Al$_4$AsInP$_4$ in R3m by PBEsol → mean electron mass 0.33 m_e
H$_4$LiNa$_3$Se$_4$ in P1 by TASK → mean electron mass 0.55 m_e
MoWTe4 in P-6m2, 1 + 1 superlattice by rMGGAC (remark: doubtful) → mean electron mass 0.83 m_e
AuInTi in F-43m by r2SCAN → mean electron mass 0.67 m_e
BiCa$_2$InS$_5$ in Cmc2$_1$ by r²SCAN+rVV10 → mean electron mass 0.30 m_e
SrGeSn2O6 in Imm2 by PBEsol (remark: doubtful: this method may have relaxed the cell to another structure than the given one) → mean electron mass 0.86 m_e
Pd$_4$Sb$_4$Zr$_3$ in I-42m by HSE06 → mean electron mass 0.42 m_e
BiInO$_7$Y$_2$ in Ama2 by r2SCAN → mean electron mass 0.43 m_e
HfO$_7$Si$_2$Sr in Cmcm by r²SCAN+D3(BJ) → mean electron mass 0.46 m_e
magnesium hexafluorotitanate in Fm-3m by TM (remark: doubtful) → mean electron mass 5.77 m_e
SbInSe3 in R3c by PBEsol (remark: doubtful) → mean electron mass 0.54 m_e
As$_4$BeCdSi$_2$ in I-4 by r2SCAN → mean electron mass 0.26 m_e
AlN$_7$Sc$_6$ in R-3 by r2SCAN → mean electron mass 0.28 m_e
Ba$_2$PbS$_3$ in P-3m1 by WC → mean electron mass 0.34 m_e
Ga4AlP4As in I-4m2 by SCAN+rVV10 → mean electron mass 0.35 m_e
AgMg$_4$Rb$_3$Sb$_4$ in I4mm by HSE06 → mean electron mass 0.22 m_e
BaSbBiO6 in P312 by r2SCAN → mean electron mass 0.51 m_e
PbSSe$_2$TeZn$_3$ in Pm by LDA → mean electron mass 0.29 m_e
Ba$_3$O$_4$Zn in Cmmm by r²SCAN+D4 → mean electron mass 0.38 m_e
Al$_2$As$_3$B$_4$Sb$_3$ in P3m1 by HSE06 → mean electron mass 0.19 m_e
HfO$_8$Si$_2$Sn in Cmmm by SCAN → mean electron mass 0.41 m_e
LaAgOSe in P4/nmm by rMS-RPBEl → mean electron mass 0.27 m_e
HfIn$_3$Ir$_3$Mg$_3$Zr$_2$ in Imm2 by r2SCAN (remark: doubtful) → mean electron mass 1.06 m_e
CsI$_2$Tl in R3m by r²SCAN+SOC → mean electron mass 0.47 m_e
InK$_2$O$_4$Y in P2/m by PBEsol → mean electron mass 0.34 m_e
Ag$_3$AuFr$_4$S$_4$ in C2/m by r2SCAN → mean electron mass 0.36 m_e
GaBiCl6 in P312 by mTASK → mean electron mass 1.95 m_e
BFTe in P3m1 by r²SCAN+D3(BJ) (remark: doubtful) → mean electron mass 0.36 m_e
zinc silicon nitride in R-3m, +0.8% uniaxial strain along [0001] by PBEsol → mean electron mass 0.43 m_e
RbKNaAs in P63mc by rSCAN → mean electron mass 0.13 m_e
Be$_5$Se$_2$Te$_3$ in I-4m2 by mBJ → mean electron mass 0.45 m_e
K3MgZnBiO6 in C2 by r2SCAN → mean electron mass 0.48 m_e